DFT results

| Compound | Theory | Momentum relaxation time τ$_m$ of electrons [fs] | μ$_e$ (best axis, full e–ph matrix elements) [cm² V⁻¹ s⁻¹] | abs(S) at n$_e$ = 10¹⁸ cm⁻³ (same model) [μV K⁻¹] | Electron density-of-states effective mass (HSE06) [m₀] | Magnitude of the thermoelectric power α for hole doping of 10¹⁸ cm⁻³ within that model [μV K⁻¹] | Hole DOS effective mass from the HSE06 band structure [m₀] |
|---|---|---|---|---|---|---|---|
| 3R-Cl$_2$Zr | PBEsol, with HSE06's band energies | 40 | 100 | 500 | 1.87 | 510 | 2.26 |